{"compound": "delafossite silver indium oxide", "system": "biaxially strained by -0.5% in the (0001) plane", "method": "PBEsol", "(0001) out-of-plane strain [%]": 0.281}
{"compound": "low quartz (silicon(IV) oxide)", "system": "biaxially strained by +1% in the (0001) plane", "method": "PBEsol", "(0001) out-of-plane strain [%]": -0.119}